| Crystal | Symmetry | Case | Method | Remark | Result |
|---|---|---|---|---|---|
| V6GePb | Pm-3 | at 6 GPa | DFT (LDA) | - | reflectance at 589 nm 57.45 %; refractive index at 589 nm 3.476; extinction coefficient at 589 nm 3.555; refractive index at 193 nm 2.056; extinction coefficient at 193 nm 2.446 |
| ordered Hg0.75Zn0.25S0.5Te0.5 | P3m1 | +2.4% (0001) biaxial strain | DFT-r2SCAN | - | energy relative to the unstrained cell 8.374 meV/atom; mean in-plane stress, positive in tension 1.881 GPa |
| CuNCO | Cm | [010] axis strained uniaxially by +2.4% | r2SCAN+rVV10 | doubtful | hole mass (harmonic mean over directions) 3.908 m_e |
| ordered Si0.3Ge0.7 | I-4m2 | [100] axis strained uniaxially by +1.6% | DFT-HSE06 | - | calculated band gap 0.77 eV |